DFT-PBEsol gives RaCd2P2 (space group P-3m1, no. 164) an elastic Debye temperature of 250.7 K.
DFT-r2SCAN predicts that AlLaAg2 (space group R-3m, no. 166) has an elastic Debye temperature of 220.5 K.